{"formula": "crystalline HfN on a-HfSiO₄, interfacial oxygen 7 nm⁻²", "xc": "r²SCAN with HSE06 band edges", "remark": "a learned potential made the glass; doubtful", "φBp [eV]": 4.358}